bare cubic TaN(100), distorted, reaction BH3 → BH2* + H* (dissociative adsorption), 1.54 nm² cell by RPBE//r2SCAN+rVV10 (remark: r2SCAN+rVV10 missed its lab check on barriers; a structure isn't fully relaxed; its electronic state is in doubt; the ideal slab's distortion is peculiar to this cell) → reverse activation barrier E$_a$(rev) 0.03 eV
Co(0001) with a terrace F coverage of 1.2 nm⁻², etch step *CoF + *F → CoF2(g) (the Co is an adatom, and takes F from the terrace), lateral cell area of 0.84 nm² by rev-vdW-DF2//r2SCAN+rVV10 (remark: not checked against measurements; the product is barely a minimum) → reverse barrier from the adsorbed products -0.04 eV
bixbyite In$_2$O$_3$(111) with a bridging hydroxyl coverage of 3.4 OH/nm², reaction OH* + MeSO3H → O3SMe* + H2O (surface group's replacement), 1.78 nm² slab cell by HSE06-D3(BJ)//r2SCAN+rVV10 (remark: not checked against measurements; a barrierless path may exist; a higher saddle may lie on the way; a lower path may exist; the product isn't quite the equation's; the saddle covers only a later part of the step; the saddle covers only part of the step) → reverse barrier from the adsorbed products 0.32 eV
amorphous InGaZnO4 with 6.9 OH per nm², reaction O-H* + O-Zr(NEtMe)3* → (O)2Zr(NEtMe)2* + HNEtMe (later ligand exchange; following O-H* + Zr(NEtMe)4 → O-Zr(NEtMe)3* + HNEtMe; the grafted Zr is bonded to one O and one OH of the surface), 1.16 nm² cell by rev-vdW-DF2//r2SCAN+rVV10 (remark: r2SCAN+rVV10 missed its lab check on barriers; a higher saddle may lie on the way; may be largely strain; one patch of a glass that a learned potential made; other bonds change too; the forward barrier counts from a state in which a bond has already changed; the saddle covers only a later part of the step; the saddle covers only part of the step; the saddle may be that of another motion) → reverse barrier from the adsorbed products 0.78 eV
normal Si-Si bond near the SiO$_2$/Si$_{0.25}$Ge$_{0.75}$(001) interface (relaxed Si$_{0.25}$Ge$_{0.75}$), 0.7 Å into the Si0.25Ge0.75 from interface 2, total charge 0, reaction: Si-Si + NH3 → Si-NH2 + H-Si by r2SCAN (remark: one path at one site in one model; an end point may not be fully relaxed; not checked against measurements) → backward barrier 2.11 eV
bare InAs(111)B surface in its (2×2) phase, reaction Al(CH3)3(g) → Al(CH3)2* + CH3* (dissociative adsorption) at two atoms of one trimer (bare As and bare As), 1.92 nm² slab cell by HSE06-D3(BJ)//r2SCAN+rVV10 (remark: r2SCAN+rVV10 missed its lab check on barriers; other bonds change too) → reverse activation barrier E$_a$(rev) 0.10 eV
silicon dangling bond with two O back-bonds and one Si back-bond near the SiO$_2$/Si(111) interface, 1.4 Å into the amorphous SiO2 from interface 1, total charge +1, reaction: Si-H → bare Si + H in a nearby bond by r2SCAN (remark: one path at one site in one model; the same calculation in HSE06 missed its lab check) → backward barrier 0.43 eV
(001)-oriented Si with an otherwise H-saturated 2×1 surface reconstruction, reaction GeCl3* + H* → GeCl2* + HCl(g) (elimination from an adsorbed fragment; the group's Cl leaves with the other site's H) at the two atoms of one dimer (Si-GeCl3 and Si-H), periodic cell with a 2.36 nm² cross section by HSE06-D3(BJ)//r2SCAN+rVV10 (remark: not checked against measurements; the path's product lies well above the lowest; the saddle may be that of another motion) → reverse barrier from the adsorbed products 0.02 eV
AlN(10-10), with one NH2 on each top Al and one H on each top N, etch step *Al + *NH + HF(g) + HF(g) → *Al-F + *NH-H + HF(g) (HF splitting its H-F bond over Al and NH, with a second HF as the proton's relay), 0.93 nm² cell by rev-vdW-DF2//r2SCAN+rVV10 (remark: not checked against measurements; a higher saddle may lie on the way; other bonds change too; the saddle covers only a later part of the step; the saddle covers only part of the step) → reverse barrier from the adsorbed products 0.04 eV
O vacancy near the interface of SiO$_2$ on the polar faces of 4H-SiC, 3.1 Å into the amorphous SiO2 from interface 1, the Si face, (0001), of 4H-SiC against SiO2, total charge 0, reaction: Si-Si + NH3 → Si-NH2 + H-Si by r2SCAN (remark: one path at one site in one model; the bonds that change differ from those named; an end point may not be fully relaxed; the products have a lower arrangement; not checked against measurements) → backward barrier 2.01 eV
HfF4(100), ligand transfer F* + SiCl4 → Cl* + SiFCl3, which hands Cl to a top Hf atom (originally bonded to 6 F; already with 2 Cl in place of as many F), 1.52 nm² cell by rev-vdW-DF2//r2SCAN+rVV10 (remark: r2SCAN+rVV10 missed its lab check on barriers; other bonds change too) → reverse barrier from the adsorbed products 1.34 eV
oxygen vacancy near the SiO$_2$/Ge(001) interface, 0.5 Å into the amorphous SiO2 from interface 1, total charge +1, reaction: Si-H-Ge → Si-Ge + H on a nearby anion by HSE06 (remark: one path at one site in one model; the products have a lower arrangement; not checked against measurements) → backward barrier 1.86 eV, energy of reaction (final minus initial state) -0.15 eV